| compound | symmetry | functional | result |
|---|---|---|---|
| Pu2Rh3P | R-3m | r²SCAN | largest spin moment within a sphere 4.45 μB |
| Mg14NiMnO16 | P4/mmm | r²SCAN+U | electron mass (along c) 48 m_e |